Simulation summary

Q: What does GGA-PBEsol give for AgLaF4 (P4/mmm, No. 123)?
A: The E_f is -3.0 eV/atom.

Q: What does DFT-LDA give for Ba2PbGeO6 (P21, No. 4) (remark: doubtful: it includes the strain energy of another functional's geometry)?
A: The E_f is -2.2 eV/atom.

Q: What does MS2 give for Co6Zn3Si2Ge (Cmmm, No. 65) (remark: doubtful: it includes the strain energy of another functional's geometry)?
A: The E_f is -0.3 eV/atom.

Task: estimate the HSE result for CaHfN2 (I-42d, No. 122) (remark: doubtful: it includes the strain energy of another functional's geometry).
Answer: E_f -1.4 eV/atom

Q: What does r²SCAN+D3(BJ)-ATM give for Ca2AlBiO6 (R3, No. 146) (remark: doubtful: it includes the strain energy of another functional's geometry)?
A: The E_f is -2.5 eV/atom.

Q: What does r²SCAN give for BaIr2P2 (I4/mmm, No. 139)?
A: The E_f is -1.0 eV/atom.

Q: What does DFT-LDA give for Al3NPAs (Imm2, No. 44) (remark: doubtful: it includes the strain energy of another functional's geometry)?
A: The E_f is -0.7 eV/atom.

Task: estimate the GGA-PBEsol result for ordered WSi0.5Ge0.5 (Cmmm, No. 65).
Answer: E_f 0.3 eV/atom

Q: What does PET-OMat-S (machine-learned potential) give for Pb2MgSnTe4 (P4mm, No. 99)?
A: The E_f is -0.5 eV/atom.

Q: What does GGA-PBEsol give for ilmenite TiFeO3?
A: The E_f is -2.3 eV/atom.
In the lab, it shows a formation enthalpy of -1246.4 kJ/mol, or -2.5836 eV/atom (298 K).

Task: estimate the DFT-LDA result for TiTaWAl (P4mm) (remark: doubtful: it includes the strain energy of another functional's geometry).
Answer: E_f -0.2 eV/atom

Q: What does HSE give for Hg5S4Te (I-4m2)?
A: The E_f is -0.2 eV/atom.

Q: What does MACE-MPA-0 (machine-learned potential) give for MgMn6Se5Te2 (R3m, No. 160) (remark: not the ground state)?
A: The E_f is -0.4 eV/atom.

Q: What does TM give for Ag4CaBi2 (R-3m)?
A: The E_f is -0.2 eV/atom.

Task: estimate the r²SCAN+SOC result for InGa2B2As5 (R3m, No. 160).
Answer: E_f 0.0 eV/atom

Q: What does SevenNet-l3i5 (machine-learned potential) give for Ca2PtN2 (I4/mmm, No. 139)?
A: The E_f is -0.7 eV/atom.

Task: estimate the HSE result for hexagonal CoNiP (P-62m, No. 189) (remark: doubtful: it includes the strain energy of another functional's geometry).
Answer: E_f -0.4 eV/atom

Q: What does GGA-PBEsol give for KBiSeTe (R3m, No. 160)?
A: The E_f is -0.7 eV/atom.

Q: What does GGA-PBEsol give for W2MnCr3 (Amm2, No. 38)?
A: The E_f is 0.1 eV/atom.

Task: estimate the SevenNet-0 (machine-learned potential) result for SrCaLaTaO6 (Cm, No. 8).
Answer: E_f -3.1 eV/atom

Q: What does GGA-PBEsol give for Cd6PtAg (Amm2, No. 38) (remark: doubtful: it relaxed to a cell whose proportions differ from the given one's by over 8%)?
A: The E_f is -0.1 eV/atom.

Q: What does BLYP+D3 give for Na4H4TeS3 (Cm, No. 8)?
A: The E_f is -0.7 eV/atom.

Task: estimate the OFR2 result for KNaLiAs (R3m, No. 160).
Answer: E_f -0.5 eV/atom

Task: estimate the HSE result for ordered Mg0.5Zn0.5O (I41/amd, No. 141).
Answer: E_f -2.1 eV/atom

Q: What does HSE give for Au2NiIn (I4/mmm, No. 139) (remark: doubtful: it includes the strain energy of another functional's geometry)?
A: The E_f is -0.1 eV/atom.

Q: What does PET-OMAD-S+D3(BJ) (machine-learned potential) give for ZnGeN2 (R-3m, No. 166)?
A: The E_f is -0.1 eV/atom.

Q: What does PET-OMat-S (machine-learned potential) give for CdHgSTe (Pm)?
A: The E_f is -0.3 eV/atom.

Task: estimate the GGA-PBEsol result for calcite-type ScBO3 (R-3c).
Answer: E_f -3.1 eV/atom

Task: estimate the GGA-PBEsol result for Ni5Au (P4/mmm, No. 123).
Answer: E_f 0.1 eV/atom

Task: estimate the PET-OMat-S (machine-learned potential) result for ordered Mg0.5Hg0.5Se (R3m, No. 160).
Answer: E_f -0.7 eV/atom

Task: estimate the SevenNet-l3i5 (machine-learned potential) result for ordered Fe2As0.5P0.5 (Imma, No. 74) (remark: not the ground state).
Answer: E_f -0.3 eV/atom

Task: estimate the SG4 result for RbSnAlF6 (P1) (remark: doubtful: it includes the strain energy of another functional's geometry).
Answer: E_f -2.9 eV/atom